* transition state of the gas-phase reaction Hf(CH3O)(MeCp)2(CH3) + cyclo[OSiH2OSiH2] → Hf(OSiH2OSiH2OCH3)(MeCp)2(CH3), singlet path, step 2 of 2; second reactant: a molecular model of a siloxane ring of two Si; surface modeled: silica: ωB97X-D3(BJ) magnitude of the imaginary frequency 56 cm-1, total Hirshfeld charge on the first reactant's atoms 0.22 e
* activated complex through which GaF3 and SiH2Cl2 exchange ligands in the gas phase to form GaClF2 and SiH2ClF, singlet path: ωB97X-D3(BJ) magnitude of the imaginary frequency 169 cm-1, total Hirshfeld charge on the first reactant's atoms -0.09 e
* transition state of the gas-phase oxidative addition MoCp(CO)(NO) + H2 → MoH2Cp(CO)(NO), quintet path, step 2 of 2: ωB97X-D3(BJ) magnitude of the imaginary frequency 593 cm-1, total Hirshfeld charge on the first reactant's atoms 0.10 e, net spin population on the first reactant's atoms 3.92
* transition state of the gas-phase reaction MoOF4 + SiH(OSiH3)3 → Mo(Si(OSiH3)3)(OH)F4, singlet path; second reactant: a molecular model of a hydride; surface modeled: silica: ωB97X-D3(BJ) magnitude of the imaginary frequency 1450 cm-1, Mo-H distance (additional bond between the two reactants) 1.85 Å, Mo-H Mayer bond order (additional bond between the two reactants) 0.26, total Hirshfeld charge on the first reactant's atoms -0.14 e
* first-order saddle point along the gas-phase abstraction path from GaF3 + SiH3 to GaF2 + SiH3F, doublet path: ωB97X-D3(BJ) magnitude of the imaginary frequency 97 cm-1, Ga-Si distance (additional bond between the two reactants) 2.59 Å, Ga-Si Mayer bond order (additional bond between the two reactants) 0.48, total Hirshfeld charge on the first reactant's atoms -0.17 e, net spin population on the first reactant's atoms 0.50
* the transition state of the gas-phase abstraction MoH2Cp2 + OH → MoHCp2 + H2O, doublet path: ωB97X-D3(BJ) magnitude of the imaginary frequency 145 cm-1, total Hirshfeld charge on the first reactant's atoms 0.10 e, net spin population on the first reactant's atoms 0.07
* saddle point for the gas-phase MoO2I2 + SiH2Cl2 → MoO(SiH2ClO)ClI2 addition, singlet path: ωB97X-D3(BJ) magnitude of the imaginary frequency 149 cm-1, total Hirshfeld charge on the first reactant's atoms 0.04 e
* transition state of the gas-phase reaction Hf(N(CH3)2)3Cp + SiH(NH2)3 → HfH(N(CH3)2)2Cp + Si(NH2)3(N(CH3)2), singlet path, step 1 of 2; second reactant: a molecular model of a hydride on nitride; surface modeled: silicon nitride: ωB97X-D3(BJ) magnitude of the imaginary frequency 56 cm-1, Hf-Si distance (additional bond between the two reactants) 3.38 Å, Hf-Si Mayer bond order (additional bond between the two reactants) 0.13, total Hirshfeld charge on the first reactant's atoms -0.01 e
* the transition state of the gas-phase silylation InF3 + SiH4 → In(SiH3)F2 + HF, singlet path: ωB97X-D3(BJ) magnitude of the imaginary frequency 1272 cm-1, In-H distance (additional bond between the two reactants) 2.00 Å, In-H Mayer bond order (additional bond between the two reactants) 0.14, total Hirshfeld charge on the first reactant's atoms -0.14 e
* transition state of the gas-phase ligand exchange NbI5 + SiH3N(CH3)2 → Nb(N(CH3)2)I4 + SiH3I, singlet path: ωB97X-D3(BJ) magnitude of the imaginary frequency 116 cm-1, total Hirshfeld charge on the first reactant's atoms 0.12 e
* transition state of the gas-phase oxidative addition Ru(cod)(CO)2 + NH3 → RuH(NH2)(cod)(CO)2, singlet path; cod: 1,5-cyclooctadiene: ωB97X-D3(BJ) magnitude of the imaginary frequency 1363 cm-1, total Hirshfeld charge on the first reactant's atoms 0.14 e
* first-order saddle point along the gas-phase abstraction path from AlH(CH3)2 + CH3 to AlH(CH2)(CH3) + CH4, doublet path: ωB97X-D3(BJ) magnitude of the imaginary frequency 1658 cm-1, total Hirshfeld charge on the first reactant's atoms 0.00 e, net spin population on the first reactant's atoms 0.46
* the transition state of the gas-phase reaction WF6 + cyclo[OSiH2OSiH2OSiH2OSiH2] → W(OSiH2OSiH2OSiH2OSiH2F)F5, singlet path; second reactant: a molecular model of a siloxane ring of four Si; surface modeled: silica: ωB97X-D3(BJ) magnitude of the imaginary frequency 129 cm-1, total Hirshfeld charge on the first reactant's atoms 0.02 e
* saddle point for the gas-phase WOCl4 + SiH4 → W(SiH3)(OH)Cl4 addition, singlet path: ωB97X-D3(BJ) magnitude of the imaginary frequency 1498 cm-1, W-H distance (additional bond between the two reactants) 1.89 Å, W-H Mayer bond order (additional bond between the two reactants) 0.21, total Hirshfeld charge on the first reactant's atoms -0.12 e
* saddle point for the gas-phase AlF3 + SiH4 → Al(SiH3)F2 + HF silylation reaction, singlet path: ωB97X-D3(BJ) magnitude of the imaginary frequency 726 cm-1, Al-H distance (additional bond between the two reactants) 1.85 Å, Al-H Mayer bond order (additional bond between the two reactants) 0.15, total Hirshfeld charge on the first reactant's atoms -0.12 e
* transition state for the insertion reaction RhCl(PF3)2 + SiH2 → Rh(SiH2Cl)(PF3)2 in the gas phase, singlet path: ωB97X-D3(BJ) magnitude of the imaginary frequency 68 cm-1, Rh-H distance (shorter additional bond between the two reactants) 1.69 Å, Rh-H Mayer bond order (shorter additional bond between the two reactants) 0.47, Rh-H distance (longer additional bond between the two reactants) 1.88 Å, Rh-H Mayer bond order (longer additional bond between the two reactants) 0.28, total Hirshfeld charge on the first reactant's atoms 0.01 e
* transition state of the gas-phase ligand exchange TaBr5 + SiH3N(CH3)2 → Ta(N(CH3)2)Br4 + SiH3Br, singlet path: ωB97X-D3(BJ) magnitude of the imaginary frequency 144 cm-1, total Hirshfeld charge on the first reactant's atoms 0.04 e
* the transition state of the gas-phase oxidative addition NbCp(CO)3 + H2 → NbH2Cp(CO)3, singlet path, step 2 of 2: ωB97X-D3(BJ) magnitude of the imaginary frequency 881 cm-1, total Hirshfeld charge on the first reactant's atoms 0.10 e
* the transition state of the gas-phase insertion SiH2Cl2 + SiCl2 → SiH2ClSiCl3, singlet path: ωB97X-D3(BJ) magnitude of the imaginary frequency 193 cm-1, total Hirshfeld charge on the first reactant's atoms -0.01 e
* transition state of the gas-phase protolysis Cu(acac)2 + HCOOH → Cu(HCOO)(acac) + Hacac, doublet path; Hacac: acetylacetone (enol), acac: acetylacetonate: ωB97X-D3(BJ) magnitude of the imaginary frequency 41 cm-1, total Hirshfeld charge on the first reactant's atoms 0.28 e, net spin population on the first reactant's atoms 0.91
* gas-phase transition state leading from RhCl3 and NH3 to the oxidative-addition product RhH(NH2)Cl3, triplet path: ωB97X-D3(BJ) magnitude of the imaginary frequency 1162 cm-1, Cl-N distance (additional bond between the two reactants) 4.14 Å, Cl-N Mayer bond order (additional bond between the two reactants) 0.13, total Hirshfeld charge on the first reactant's atoms -0.21 e, net spin population on the first reactant's atoms 1.50
* the transition state of the gas-phase reaction WF6 + Si(CH3)(OSiH3)3 → W(CH3)F5 + SiF(OSiH3)3, singlet path; second reactant: a molecular model of a methyl; surface modeled: a low-k organosilicate: ωB97X-D3(BJ) magnitude of the imaginary frequency 217 cm-1, total Hirshfeld charge on the first reactant's atoms -0.01 e
* transition state of the gas-phase protolysis WH2Cp2 + N2H4 → WH2(NH2NH)Cp + CpH, singlet path: ωB97X-D3(BJ) magnitude of the imaginary frequency 1309 cm-1, total Hirshfeld charge on the first reactant's atoms -0.25 e
* the transition state of the gas-phase oxidative addition PtCl2(CO)2 + HI → PtHCl2I(CO)2, singlet path: ωB97X-D3(BJ) magnitude of the imaginary frequency 340 cm-1, total Hirshfeld charge on the first reactant's atoms -0.01 e